compound	symmetry	method	shear modulus [GPa]	elastic modulus [GPa]	negative ratio of transverse to axial strain	density ρ [g cm⁻³]	bulk modulus [GPa]	elastic anisotropy (universal index)
AgBiCu2F8	I422	r2SCAN meta-GGA	20.3	56.1	0.38	6.14	75.7	0.65
C12H12Cl2CoN2	P-1	r²SCAN+rVV10	4.8	13.0	0.36	1.68	14.3	2.4
NiPt3Si4	P21/m	r2SCAN meta-GGA	83.8	219	0.31	11	189	0.26
C5H16Cl2MgO9P2	P-1, triclinic	r²SCAN+rVV10	7.9	20.2	0.28	1.82	13.3	2.9